First-principles data

H-terminated Si(001)-(2×1), reaction SiH3(g) + H* → SiH4(g) (abstraction by a radical) at a surface Ge atom next to Ge, A = 2.36 nm² per surface cell; transition-state theory on RPBE//r2SCAN+rVV10 (remark: r2SCAN+rVV10 missed its lab check on barriers); log₁₀ of the rate of crossing the barrier from the gas, per free site, in s⁻¹, at p = 1 Torr and T = 400 °C: 1.4; log₁₀ of the rate of crossing the barrier from the gas, per free site, in s⁻¹, at p = 1 Torr and T = 600 °C: 2.0; log₁₀ of the rate of crossing the barrier from the gas, per free site, in s⁻¹, at p = 1 Torr and T = 800 °C: 2.4; log₁₀ of the rate of crossing the barrier from the gas, per free site, in s⁻¹, at p = 1 Torr and T = 1000 °C: 2.7